DFT results

Compound  Symmetry  Theory  Result
Mg2Cu2Si  C2/c  DFT (r2SCAN)  ⟨q_Bader⟩(Mg) 1.59 e; ⟨q_Bader⟩(Cu) -1.04 e; ⟨q_Bader⟩(Si) -1.09 e
Ag2TaSbO6  Fm-3m  DFT (r2SCAN)  ⟨q_Bader⟩(Ag) 0.72 e; ⟨q_Bader⟩(Ta) 3.08 e; ⟨q_Bader⟩(Sb) 3.20 e; ⟨q_Bader⟩(O) -1.29 e